YZrBi [P4/nmm] by SevenNet-0 (machine-learned potential) -> bulk elastic modulus 69 GPa
Cu2HgBr3I [P1] by GFN1-xTB (tight binding) -> bulk elastic modulus 18 GPa
TaVSi2 [P2/m] by PET-OMAD-S (machine-learned potential) -> bulk elastic modulus 172 GPa
Mg2SnSiN4 [I-4] by DFT-PBEsol -> bulk elastic modulus 151 GPa
MoV [Pm-3m] by HSEsol -> bulk elastic modulus 265 GPa
SrLuCuSe2S [Cmc21] by DFT-PBEsol -> bulk elastic modulus 56 GPa
ZnSiO3 [R-3c] by MACE-MPA-0 (machine-learned potential) -> bulk elastic modulus 106 GPa; vs experiment: ZnSiO3 (clinopyroxene P21/c): bulk modulus = 68 GPa (high-pressure phase)
MgCdZn2Te4 [I-42m] by PET-MAD-S 1.6+D3(BJ) (machine-learned potential) -> bulk elastic modulus 44 GPa
MgGa2Se4 [P-42m] by HISS -> bulk elastic modulus 45 GPa
Li2TlI3 [P-4m2] by DFT-PBEsol -> bulk elastic modulus 18 GPa
Co3NiAl8 [Pm-3m] by EAM (force field) -> bulk elastic modulus 116 GPa
GaAsS3Se [P1] by DFT-PBEsol -> bulk elastic modulus 20 GPa